{"formula": "LiAgSe", "sg": "P4/nmm", "case": "+2% biaxial strain in the (001) plane", "xc": "MACE-MPA-0 (machine-learned potential)", "strain energy E_s [meV per atom]": 3.249, "avg. in-plane stress (+ = tension) [GPa]": 1.336}
{"formula": "monoclinic YScN₂", "sg": "C2/m", "case": "+1.6% strain applied along the [100] axis", "xc": "PW91", "strain energy E_s [meV per atom]": 3.373, "uniaxial stress σ (positive in tension) [GPa]": 5.108}
{"formula": "cubic boron phosphide", "case": "(001) in-plane biaxial strain of +0.8%", "xc": "DFT (PBE)", "strain energy E_s [meV per atom]": 1.689, "avg. in-plane stress (+ = tension) [GPa]": 2.966}
{"formula": "rhombohedral Co₃Cu₄", "sg": "R-3m", "case": "(0001) in-plane biaxial strain of +3%", "xc": "MEAM (force field)", "strain energy E_s [meV per atom]": 16.64, "avg. in-plane stress (+ = tension) [GPa]": 7.113}
{"formula": "trigonal Mo₂Se₃Te", "sg": "P3m1", "case": "-1.5% strain applied along the [11-20] axis", "xc": "DFT-LDA", "strain energy E_s [meV per atom]": 2.584, "uniaxial stress σ (positive in tension) [GPa]": -2.700}
{"formula": "tetragonal LaNi₂P₂", "sg": "I4/mmm", "case": "+3.6% [110]/[001] shear strain", "xc": "MACE-MPA-0 (machine-learned potential)", "strain energy E_s [meV per atom]": 5.097, "tangential stress [GPa]": 2.977}
{"formula": "hexagonal LaH₂F", "sg": "P6/mmm", "case": "+1.6% strain applied along the [11-20] axis", "xc": "DFT-LDA", "strain energy E_s [meV per atom]": 1.434, "uniaxial stress σ (positive in tension) [GPa]": 1.711}
{"formula": "CdZn2O3", "sg": "Cm", "case": "+3% uniaxial strain along [100], other dimensions held", "xc": "PBE+D3", "strain energy E_s [meV per atom]": 5.805, "uniaxial stress σ (positive in tension) [GPa]": 4.491}
{"formula": "InSe", "case": "sheet, -1% biaxial strain in its plane", "xc": "PET-OMat-S (machine-learned potential)", "strain energy E_s [meV per atom]": 1.433, "average in-plane stress (tensile positive) [N/m]": -0.643}
{"formula": "Ga2NP", "sg": "P3m1", "case": "+3% biaxial strain in the (0001) plane", "xc": "revPBE", "remark": "doubtful: it includes the strain energy of another functional's geometry", "strain energy E_s [meV per atom]": 10.22}
{"formula": "rhombohedral Cu₃TaTe₃Se", "sg": "R3m", "case": "(10-10) in-plane biaxial strain of -2.4%", "xc": "DFT (PBEsol)", "strain energy E_s [meV per atom]": 8.058}
{"formula": "monoclinic MgCdZnO₃", "sg": "Cm", "case": "(001) in-plane biaxial strain of +1.5%", "xc": "MACE-MPA-0 (machine-learned potential)", "strain energy E_s [meV per atom]": 2.353, "avg. in-plane stress (+ = tension) [GPa]": 1.815}
{"formula": "monoclinic CoPd", "sg": "Pm", "case": "+4.5% [001]/[010] shear strain", "xc": "PET-OMat-S (machine-learned potential)", "strain energy E_s [meV per atom]": 4.609, "tangential stress [GPa]": 2.432}
{"formula": "hexagonal Pt₆Ge₂Si", "sg": "P-6", "case": "(11-20) in-plane biaxial strain of -1.6%", "xc": "MACE-MPA-0 (machine-learned potential)", "strain energy E_s [meV per atom]": 1.876, "avg. in-plane stress (+ = tension) [GPa]": -1.191}
{"formula": "2H-silicon carbide", "case": "+2% (11-20) biaxial strain, out-of-plane dimension fixed", "xc": "GFN1-xTB (tight binding)", "strain energy E_s [meV per atom]": 13.87, "avg. in-plane stress (+ = tension) [GPa]": 9.425}
{"formula": "monoclinic InGa₆AlN₈", "sg": "Cm", "case": "-1.5% strain applied along the [100] axis", "xc": "PET-OMAD-S (machine-learned potential)", "strain energy E_s [meV per atom]": 2.361, "uniaxial stress σ (positive in tension) [GPa]": -4.275}
{"formula": "orthorhombic TaNbP₂", "sg": "Imm2", "case": "+4.5% strain applied along the [010] axis", "xc": "DFT-LDA", "strain energy E_s [meV per atom]": 23.15, "uniaxial stress σ (positive in tension) [GPa]": 10.97}
{"formula": "tetragonal Al₃PAs₂", "sg": "I-4m2", "case": "+2.25% strain applied along the [100] axis", "xc": "PET-MAD-S 1.6+D3(BJ) (machine-learned potential)", "strain energy E_s [meV per atom]": 3.617, "uniaxial stress σ (positive in tension) [GPa]": 2.398}
{"formula": "monoclinic CuZr", "sg": "Cm", "case": "+1.6% strain applied along the [100] axis", "xc": "EAM (force field)", "remark": "doubtful: it relaxed to a cell whose proportions differ from the given one's by over 8%", "strain energy E_s [meV per atom]": 1.899, "uniaxial stress σ (positive in tension) [GPa]": 2.052}
{"formula": "Ga7AlP8", "sg": "P3m1", "case": "-2% biaxial strain in the (0001) plane", "xc": "GFN1-xTB (tight binding)", "strain energy E_s [meV per atom]": 9.200, "avg. in-plane stress (+ = tension) [GPa]": -3.401}
{"formula": "cubic RuGe", "sg": "Pm-3m", "case": "+1.2% strain applied along the [001] axis", "xc": "DFT-LDA", "strain energy E_s [meV per atom]": 2.167, "uniaxial stress σ (positive in tension) [GPa]": 4.482}
{"formula": "Sn2CO2", "case": "sheet, +1.5% biaxial strain in its plane", "xc": "DFT (r2SCAN)", "strain energy E_s [meV per atom]": 3.624, "average in-plane stress (tensile positive) [N/m]": 1.735}
{"formula": "Ti3NbCo8", "sg": "R3m", "case": "-3% biaxial strain in the (11-20) plane", "xc": "MACE-MPA-0 (machine-learned potential)", "strain energy E_s [meV per atom]": 22.37, "avg. in-plane stress (+ = tension) [GPa]": -9.891}
{"formula": "rhombohedral SnGe₇", "sg": "R3", "case": "+3.6% (0001) biaxial strain, out-of-plane dimension fixed", "xc": "PET-MAD-S 1.6 (machine-learned potential)", "strain energy E_s [meV per atom]": 22.41, "avg. in-plane stress (+ = tension) [GPa]": 4.115}
{"formula": "trigonal Si₂GeSn", "sg": "P3m1", "case": "+2.4% (10-10) biaxial strain, out-of-plane dimension fixed", "xc": "PET-MAD-S 1.6 (machine-learned potential)", "strain energy E_s [meV per atom]": 13.71, "avg. in-plane stress (+ = tension) [GPa]": 3.540}
{"formula": "N-phase sodium niobate", "case": "-1.5% strain applied along the [0001] axis", "xc": "vdW-DF2", "strain energy E_s [meV per atom]": 1.992, "uniaxial stress σ (positive in tension) [GPa]": -2.132}
{"formula": "orthorhombic lanthanum indate", "case": "(001) in-plane biaxial strain of +2%", "xc": "DFT (PBE)", "strain energy E_s [meV per atom]": 6.758, "avg. in-plane stress (+ = tension) [GPa]": 3.841}
{"formula": "trigonal Hg₂SSe", "sg": "P3m1", "case": "(0001) in-plane biaxial strain of +2.4%", "xc": "DFT (PBE)", "strain energy E_s [meV per atom]": 7.975, "avg. in-plane stress (+ = tension) [GPa]": 1.828}
{"formula": "monoclinic GeSi₅N₈", "sg": "Pm", "case": "-1.5% strain applied along the [001] axis", "xc": "GFN1-xTB (tight binding)", "strain energy E_s [meV per atom]": 1.783, "uniaxial stress σ (positive in tension) [GPa]": -3.247}
{"formula": "monoclinic Sn₃Ge₃N₈", "sg": "Pm", "case": "(001) in-plane biaxial strain of -2%", "xc": "PET-OMat-S+D3(BJ) (machine-learned potential)", "strain energy E_s [meV per atom]": 7.373, "avg. in-plane stress (+ = tension) [GPa]": -4.314}
{"formula": "orthorhombic WPO₅", "sg": "Pnma", "case": "+2% [010] uniaxial strain, lateral dimensions fixed", "xc": "DFT (PBEsol)", "strain energy E_s [meV per atom]": 3.752, "uniaxial stress σ (positive in tension) [GPa]": 4.719}
{"formula": "monoclinic In₃Ga₂N₅", "sg": "Cm", "case": "+0.75% strain applied along the [010] axis", "xc": "GFN1-xTB (tight binding)", "strain energy E_s [meV per atom]": 0.265, "uniaxial stress σ (positive in tension) [GPa]": 0.734}